DFT-r2SCAN gives CaAgTl2Al (space group F222) a density of states within about 0.4 eV of the Fermi level of 0.337 states/eV per atom.

vdW-DF2 predicts that Ba2SrPd4Sn3 (space group P-4m2) has a density of states within about 0.4 eV of the Fermi level of 0.618 states/eV per atom.